ωB97X-D3(BJ) predicts that the gas-phase silylation reaction ScBr₃ + SiHCl₃ → Sc(SiCl₃)Br₂ + HBr (remark: an atom bridges the metal and another atom in the product) has a distance between the newly bonded Sc and Si atoms in the first product of 2.61 Å, a Mayer bond order (MBO) of the newly formed Sc–Si bond in the first product of 0.71 and a q_Sc (Hirshfeld, product 1) of 0.43 e.